DFT results

missing O atom with Cl added, near the boundary of amorphous HfO2 on amorphous Al2O3, 0.1 Å from interface 1 on the amorphous Al2O3 side | hybrid DFT (HSE06) (remark: one site in one model; shallow levels aren't counted; the passivant doesn't stay bonded at the defect; includes a wider rearrangement of the stack; its depth differs with its charge) | stable charge state at the VBM of amorphous HfO2: 3 e | charge state of lowest formation energy at the conduction band minimum of amorphous HfO2: 1 e
O_i near the a-HfO2/a-SiO2 interface, interface 2, 2.1 Å inside the a-HfO2, the 0 charge state binding to 1 Hf and 1 Si, the -2 state to 2 Hf and 1 Si | DFT (r2SCAN) (remark: one site in one model; shallow levels aren't counted; the defect moves or rebonds away from this site; its depth differs with its charge) | stable charge state at the VBM of amorphous HfO2: 0.00 e | charge state of lowest formation energy at the conduction band minimum of amorphous HfO2: -2 e